DFT results

- rhombohedral CsYAc₂Sb₂Te₂ [R3̄m], (0001) surface: r2SCAN+rVV10 surface energy 0.43 J/m^2
- trigonal GeSi₃O [P3], (112̄0) surface: DFT (r2SCAN) (remark: may be polar) surface energy 1.36 J/m^2
- Bi4Ti3O12 [I-43d], (321) surface: DFT (r2SCAN) (remark: may be polar) surface energy 0.86 J/m^2
- Hf4GaC2 [Cmcm], (001) surface: DFT (r2SCAN) surface energy 2.17 J/m^2
- rhombohedral Y-Cu compound Y₂Cu₁₅ [R3̄m], (011̄2) surface: DFT (r2SCAN) surface energy 1.54 J/m^2
- rhombohedral potassium copper indium sulfide (KCuIn₂S₄) [R3m], (101̄4) surface: r2SCAN+rVV10 (remark: perhaps lowered by a distortion) surface energy 0.52 J/m^2
- bct In, (103) surface: DFT (r2SCAN) surface energy 0.38 J/m^2 [expt.: In (I4/mmm): mean surface energy = 0.63 J/m² (generally measured just below melting point)]
- tetragonal copper aluminum phosphide (Cu₁₇AlP₉) [I4̄m2], (411) surface: DFT (r2SCAN) surface energy 0.93 J/m^2